Task: estimate the r2SCAN shifted to the HSE06 gap + spin-orbit coupling result for RbKAgBi (Amm2).
Answer: calculated onset above band gap 0.37 eV, onset of direct absorption at 10 per μm 1.82 eV, direct absorption at 589 nm 29 per μm and efficiency of an ideal solar cell 0.5 μm thick by direct absorption 22.4 %

Q: What does r2SCAN shifted to the HSE06 gap give for Ag2GaSbS4 (Pmn2_1)?
A: The calculated onset above band gap is 0.45 eV, the onset of direct absorption at 10 per μm is 2.78 eV, the direct absorption at 589 nm is 0.00 per μm and the efficiency of an ideal solar cell 0.5 μm thick by direct absorption is 11.0 %.

Q: What does r2SCAN+U shifted to the HSE06 gap give for CaV2O4 (Fddd)?
A: The calculated onset above band gap is 0.15 eV, the onset of direct absorption at 10 per μm is 2.94 eV, the direct absorption at 589 nm is 0.00 per μm and the efficiency of an ideal solar cell 0.5 μm thick by direct absorption is 7.1 %.

Q: What does r2SCAN+rVV10 shifted to the HSE06 gap give for KAuNpS3 (Cmcm)?
A: The calculated onset above band gap is 0.05 eV, the onset of direct absorption at 10 per μm is 2.30 eV, the direct absorption at 589 nm is 2.0 per μm and the efficiency of an ideal solar cell 0.5 μm thick by direct absorption is 20.7 %.

Task: estimate the r2SCAN+U shifted to the HSE06 gap result for Co3Sn(PO4)4 (Pm).
Answer: calculated onset above band gap 0.11 eV, onset of direct absorption at 10 per μm 2.29 eV, direct absorption at 589 nm 0.35 per μm and efficiency of an ideal solar cell 0.5 μm thick by direct absorption 20.7 %

Task: estimate the r2SCAN shifted to the HSE06 gap result for Rb2CaPu3O12 (C2).
Answer: calculated onset above band gap 0.01 eV, onset of direct absorption at 10 per μm 2.70 eV, direct absorption at 589 nm 0.00 per μm and efficiency of an ideal solar cell 0.5 μm thick by direct absorption 9.2 %

Task: estimate the r2SCAN+rVV10 shifted to the HSE06 gap result for Cs2MnGaS4 (Fddd).
Answer: calculated onset above band gap 0.02 eV, onset of direct absorption at 10 per μm 2.46 eV, direct absorption at 589 nm 2.3 per μm and efficiency of an ideal solar cell 0.5 μm thick by direct absorption 31.0 %

Task: estimate the r2SCAN+rVV10 shifted to the HSE06 gap result for K2BiInS4 (P2/m).
Answer: calculated onset above band gap 0.74 eV, onset of direct absorption at 10 per μm 3.31 eV, direct absorption at 589 nm 0.00 per μm and efficiency of an ideal solar cell 0.5 μm thick by direct absorption 4.1 %

Task: estimate the r2SCAN shifted to the HSE06 gap result for Bi3BS6 (Cmc2_1).
Answer: calculated onset above band gap 0.35 eV, onset of direct absorption at 10 per μm 2.40 eV, direct absorption at 589 nm 0.017 per μm and efficiency of an ideal solar cell 0.5 μm thick by direct absorption 13.9 %

Task: estimate the r2SCAN+U shifted to the HSE06 gap result for AgNiF4 (P2_1/c).
Answer: calculated onset above band gap 0.22 eV, onset of direct absorption at 10 per μm 2.58 eV, direct absorption at 589 nm 0.00 per μm and efficiency of an ideal solar cell 0.5 μm thick by direct absorption 14.5 %

Task: estimate the r2SCAN shifted to the HSE06 gap result for Sm3CoGaS7 (P6_3) (remark: 4f levels left out).
Answer: calculated onset above band gap 0.21 eV, onset of direct absorption at 10 per μm 3.43 eV, direct absorption at 589 nm 0.49 per μm and efficiency of an ideal solar cell 0.5 μm thick by direct absorption 18.1 %

Q: What does r2SCAN shifted to the HSE06 gap + spin-orbit coupling give for Na3Ba2SrBiSb2 (Amm2)?
A: The calculated onset above band gap is 0.30 eV, the onset of direct absorption at 10 per μm is 1.89 eV, the direct absorption at 589 nm is 17 per μm and the efficiency of an ideal solar cell 0.5 μm thick by direct absorption is 25.4 %.